orthorhombic CuNi₄Se₅ (Pnma) by r2SCAN+rVV10 -> volume 17 Å³ per atom
tetragonal Mn₂OBr₂ (I4/mmm) by r2SCAN+U+rVV10 -> volume 21 Å³ per atom
tetragonal Au₂SbI (I4₁/amd) by r2SCAN+rVV10 -> volume 29 Å³ per atom
tetragonal CuCdO₂ (I4₁/amd) by r2SCAN+U -> volume 12 Å³ per atom
Bi2MgSnO8 (Imm2) by r2SCAN+rVV10 -> volume 13 Å³ per atom
triclinic SnS₆ (P1̄) by r2SCAN+rVV10 -> volume 26 Å³ per atom
tetragonal Si₂CO₆ (I4/m) by r2SCAN+rVV10 -> volume 14 Å³ per atom
triclinic BiGaZrO₅ (P1̄) by r2SCAN+rVV10 -> volume 13 Å³ per atom
GeNb2O5 (P21/c) by r2SCAN -> volume 13 Å³ per atom
Cd2BeTe3 (P31) by r2SCAN+rVV10 -> volume 30 Å³ per atom
orthorhombic InAlSe₂S (Cmc2₁) by r2SCAN+rVV10 -> volume 25 Å³ per atom
tetragonal LiCo₂MoN₄ (I4̄2m) by r2SCAN -> volume 11 Å³ per atom